## La6PtZn5 [Cmmm]
r²SCAN results
N(E_F) with SOC: 0.75 per eV per atom
cohesive energy including spin-orbit coupling: 3.43 eV atom⁻¹